Calculated properties

Ti in Fm-3m, #225; AM05; electronic DOS in a window of about ±0.2 eV centered on the Fermi energy: 1.649 states/eV per atom; mean carrier speed at the Fermi energy: 3.543 10⁵ m/s
Pb2SO5 in C2/m, #12; HSE06@PBE; calculated largest gap near EF: 4.272 eV; calculated gap between the highest occupied and lowest unoccupied levels: 4.272 eV
Se5S4 in P1; PET-OMAD-S+D3(BJ) (machine-learned potential); volume: 21.2 Å³ per atom
CrSi2 (110) in I4/mmm, #139, 10.8 Å thick layer; r2SCAN (remark: doubtful); electron work function: 4.18 eV [observed: CrSi2 (P6222): work function 3.78 eV]